Calculated properties

r²SCAN ΔSCF on r²SCAN+rVV10 geometries predicts that a surface Mg atom (bonded to 5 O, and to Cl of the adsorbate; 0.1 Å above the adsorbate-free surface's top heavy atom; one of 4 alike) beside intact adsorbed SiCl4 on clean (100)-oriented MgO surface (adsorption density 0.71 nm⁻²) (remark: its lab check passed, but had no case like this; a bond of the surface opens) has a magnesium 2p3/2 core-electron binding energy shift (ΔCEBE) from the same level in the substrate of 0.88 eV, an initial-state part of BE(Mg 2p3/2) − BE(substrate Mg 2p3/2) of 0.71 eV and a Mg 2p3/2 XPS shift due to final-state effects, measured from the substrate's own peak of 0.17 eV.